{"formula": "scandium magnesium arsenide (Sc5MgAs6)", "sg": "C2/m", "xc": "r2SCAN", "interband part of Im ε(ω) at a photon energy of 3 eV": 13, "interband part of Im ε(ω) at a photon energy of 5 eV": 8.1}